Simulation summary

Task: estimate the rev-vdW-DF2 result for a thin film exposing the (110) face of Hf2Au3 (~7 Å thick).
Answer: density of states within about 0.2 eV of the Fermi energy 0.833 states/eV per atom